Calculated properties

With r2SCAN+rVV10, we obtain for Ge(100)-(2×1):H (one H on each dimer atom) after adsorbing 1.6 HCl per nm² (1.28 nm² cell) (remark: a rebuilt layer, which a real surface needn't reach) a mean Bader charge before modification of surface Ge bonded to 1 Cl of the added atoms of 0.31 e, a post-modification mean Bader charge of surface Ge bound to 1 added Cl of 0.47 e, an initial mean bond distance to back-bonded Ge neighbours, intact bonds, for surface Ge that takes up 1 added Cl of 2.463 Å and a ⟨d(Ge–Ge)⟩ of the intact back bonds after modification for surface Ge bonded to 1 of the added Cl atoms of 2.476 Å. Calculations on H adsorbed on clean NbN(100), coverage 7.7 nm⁻² (0.78 nm² cell) with r2SCAN+rVV10 (remark: a rebuilt layer, which a real surface needn't reach) yield a mean Bader charge before modification of surface Nb bonded to 1 H of the added atoms of 1.77 e, a post-modification mean Bader charge of surface Nb bound to 1 added H of 1.66 e, an initial mean bond distance to back-bonded N neighbors, intact bonds, for surface Nb that takes up 1 added H of 2.195 Å and a dbb(Nb–N), mean over intact back bonds, after modification, surface Nb bonded to 1 added H of 2.195 Å. Calculations on Pd(111) slab, initially bare, with O surface coverage of 11.4 atoms per square nanometre (0.79 nm² cell) with r2SCAN+rVV10 (remark: a rebuilt layer, which a real surface needn't reach; its electronic state is in doubt; r2SCAN+rVV10's magnetism here may be an artefact) yield a mean Bader charge before modification of surface Pd bonded to 1 O of the added atoms of 0.00 e, a post-modification mean Bader charge of surface Pd bound to 1 added O of 0.23 e, an initial mean bond distance to back-bonded Pd neighbours, intact bonds, for surface Pd that takes up 1 added O of 2.751 Å and a ⟨d(Pd–Pd)⟩ of the intact back bonds after modification for surface Pd bonded to 1 of the added O atoms of 2.748 Å. With r2SCAN+rVV10, we obtain for GaN(0001) at 3 F per 4 top-layer Ga, in which 2.9 N atoms per nm² have each been replaced by 3 F (1.05 nm² cell) (remark: a rebuilt layer, which a real surface needn't reach; the polar slab has an unscreened field) a mean Bader charge before modification of surface Ga bonded to 1 F of the added atoms of 1.73 e, a post-modification mean Bader charge of surface Ga bound to 1 added F of 1.80 e, an average intact back-bond distance to F and N prior to modification, for surface Ga subsequently coordinated by 1 added F of 1.968 Å and a mean back-bond length after the modification step for surface gallium bearing 1 added F (intact bonds to fluorine and nitrogen only) of 1.999 Å.